## PtAg3 in Pm-3m, +1% [111] uniaxial strain
r²SCAN results
atomic volume: 16.7 Å³ per atom